1. Ga<sub>5</sub>P<sub>3</sub>As<sub>2</sub> (space group I-4m2): DFT-LDA mean atomic volume 20.5 Å^3/atom
2. NaAlPo<sub>2</sub> (space group I4/mcm): DFT-LDA electron effective mass m* 0.08 m₀
3. Cd<sub>3</sub>SnTe<sub>4</sub> (space group I-42m), at the lattice parameters of Zn<sub>3</sub>SnTe<sub>4</sub>: DFT (r2SCAN) average nearest-neighbour interatomic distance 2.732 Å, mean distance d<sub>avg</sub> of the 4 nearest atoms from the Cd site 2.709 Å
4. Pb4MgSe2Te3 (space group R3m): DFT (PBEsol) electron effective mass m* 0.19 m₀
5. ZrSiC<sub>2</sub> (space group P3m1): SOGGA11 mean atomic volume 13.2 Å^3/atom
6. YSc4InN6 (space group Pmmm): hybrid DFT (HSE06) crystal density 5.363 g/cm3, average nearest-neighbour interatomic distance 2.246 Å, lattice parameter a 3.241 Å, unit cell dimension b 4.604 Å, c 9.703 Å, mean distance d<sub>avg</sub> of the 6 nearest atoms from the In site 2.319 Å
7. TiTaNiAu (space group P4mm): SevenNet-l3i5 (machine-learned potential) lowest Γ-point phonon frequency excluding acoustic modes (imaginary reported as negative) 76.48 cm^-1
8. Hf<sub>2</sub>Si<sub>3</sub>C<sub>4</sub>Ge (space group R3m), under 6 GPa pressure: DFT (PBEsol) (remark: without LO-TO splitting) highest phonon wavenumber at q = 0 (without LO–TO splitting) 847 cm^-1
9. BeMg<sub>3</sub>Te<sub>4</sub> (space group I-42m): TASK orientationally averaged effective hole mass (harmonic average) 0.489 m₀
10. BiLi₂RbBr₆ (space group #148): AM05 mean atomic volume 34.1 Å^3/atom
11. CaPtCu2 (space group R3m), on the lattice of CaNiCu2: DFT (PBEsol) lowest Γ-point phonon frequency excluding acoustic modes (imaginary reported as negative) 86.65 cm^-1
12. SbCrO<sub>3</sub> (space group R3c): hybrid DFT (HSE06) (remark: doubtful) largest on-site spin moment 2.557 μB